Computed values

Task: estimate the r²SCAN result for BeNb2O4 (#194).
Answer: volumetric mass density 5.88 g cm⁻³, energy relative to the most stable decomposition products 121 meV atom⁻¹ and energy of cohesion 6.58 eV/atom

Task: estimate the r²SCAN result for YAl2 (P6/mmm).
Answer: atomic volume 21 Å³ per atom

Q: What does r²SCAN+rVV10 give for the (001) facet of LaBiOSe2 (#129)?
A: The ionisation energy is 5.4 eV.

Q: What does HSE06+D3 give for Mo2CCl2 (#164)?
A: The max. atomic moment is 0.93 μ_B and the magnetisation μ0M is 0.00 T.

Task: estimate the HSE06+D3 result for RbAgHgTe2 (#62).
Answer: calculated band gap 0.7 eV

Q: What does r²SCAN+rVV10 give for Ti2PTe2 (#166)?
A: The atomic volume is 22 Å³ per atom.

Task: estimate the r²SCAN+U result for spinel MnRh2O4.
Answer: magnetic moment 0.0 Bohr magnetons per atom

Q: What does r²SCAN give for La3Ga2AlCr2O12 (#142)?
A: The max. atomic moment is 2.45 μ_B, the magnetisation μ0M is 0.00 T and the energy advantage of parallel spin alignment over the best alternative arrangement is -1 meV per magnetic atom.

Task: estimate the r²SCAN+rVV10 result for the (110) facet of L12 ZrPt3.
Answer: surface formation energy 2.7 J m⁻²

Task: estimate the r²SCAN result for Bi3SbAs2 (#8).
Answer: ΔHf 0.0 eV/atom

Q: What does PBEsol, with HSE06's band energies give for ZnBeS2 (#122) (carriers: both)?
A: The percentage of n-type resistivity due to acoustic-phonon scattering, rounded to the nearest 5% is 10 %, the m*_DOS (electrons, HSE06 bands) is 0.41 m₀, the mobility of holes along the most favourable axis, computed using full matrix elements is 59 cm2/V·s, the in-plane hole mobility (ab plane of a tetragonal, trigonal or hexagonal crystal) is 56 cm2/V·s, the c-axis hole mobility (tetragonal, trigonal or hexagonal crystal) is 59 cm2/V·s and the hole mobility weighted by the density-of-states effective mass to the power 3/2 is 74 cm2/V·s.

Q: What does GGA-PBEsol give for NaCa3Bi3 (R3c)?
A: The atomic volume is 31 Å³ per atom.

Q: What does r²SCAN give for Hf3B4Se (#187)?
A: The atomic volume is 12 Å³ per atom.

Task: estimate the HSE06+D3 result for AuAlSnTe4 (#10).
Answer: atomic volume 27 Å³ per atom

Task: estimate the r²SCAN+U result for FeTeO3 (Pnma).
Answer: atomic volume 13 Å³ per atom

Q: What does r²SCAN, quasi-harmonic to first order give for Hf2TiWAl3 (#183)?
A: The αV/3 at 300 K (r2SCAN) is 7.7 ×10⁻⁶ K⁻¹, the mean αL (r²SCAN, 300–1000 K) is 8.4 ×10⁻⁶ K⁻¹, the mode-averaged Grüneisen parameter at 300 K calculated with the r²SCAN functional is 1.51 and the r2SCAN thermal pressure coefficient at 300 K is 3.36 MPa/K.

Task: estimate the anisotropic Eliashberg theory in r²SCAN result for La3Cu9Zn2 (Immm).
Answer: Tc within anisotropic Migdal-Eliashberg theory at the r2SCAN level 0.9 K

Q: What does HSE give for ZnGaAlGeN4 (Pc)?
A: The atomic volume is 11 Å³ per atom.

Q: What does r²SCAN give for Y2Co2C3 (#115)?
A: The calculated band gap is 0.0 eV.

Q: What does r²SCANh give for half-Heusler LaAuPb?
A: The volumetric mass density is 10.37 g cm⁻³ and the energy relative to the most stable decomposition products is -122 meV atom⁻¹.

Task: estimate the HSE result for Ba(O2)3 (#15).
Answer: calculated Eg (direct) 1.29 eV

Q: What does r²SCAN give for PtIr2OsP4Te4 (#1) (temperature: 300)?
A: The lattice contribution to the c-axis thermal conductivity at 300 K from Boltzmann transport theory at the r2SCAN level is 24.87 W/m·K and the relative increase in r²SCAN κ_lat at T = 300 K on removing phonon-isotope scattering is 6.5 %.

Task: estimate the r²SCAN result for Ca4ZnSi7 (Fmm2).
Answer: ΔHf -0.4 eV/atom

Task: estimate the r²SCAN result for BaN4 (#136).
Answer: volumetric mass density 3.36 g cm⁻³, energy of cohesion 4.57 eV/atom and DOS at the Fermi level 0.493 per eV per atom

Task: estimate the r²SCAN result for the (101) facet of Te5Se (#13).
Answer: surface formation energy 0.1 J m⁻²

Task: estimate the G0W0@r²SCAN result for SnBi2Sb2 (#164) (start: r²SCAN).
Answer: inelastic lifetime τ of 2 eV electrons in the G0W0 approximation 10.9 fs, G0W0 electron inelastic mean free path at 2 eV 8.7 nm and G0W0 electron inelastic mean free path at 5 eV 1.6 nm

Task: estimate the r²SCAN+rVV10 result for the (100) facet of LaInSe2 (#227).
Answer: ionisation energy 4.1 eV

Task: estimate the r²SCAN+rVV10 result for SmHgW2O8 (#2).
Answer: atomic volume 16 Å³ per atom

Task: estimate the HSE result for SiC4 (Pn-3m).
Answer: calculated Eg (direct) 4.96 eV

Task: estimate the r²SCAN result for YSbSe3 (Cmc21).
Answer: volumetric mass density 5.04 g cm⁻³ and energy of cohesion 4.04 eV/atom

Task: estimate the r²SCAN result for Ru6Au7Ge2Si3 (P4/mmm).
Answer: atomic volume 15 Å³ per atom

Task: estimate the r²SCAN result for LuZrCdTl5 (#123).
Answer: volumetric mass density 11.94 g cm⁻³, energy relative to the most stable decomposition products 40 meV atom⁻¹, energy of cohesion 2.79 eV/atom and DOS at the Fermi level 0.39 per eV per atom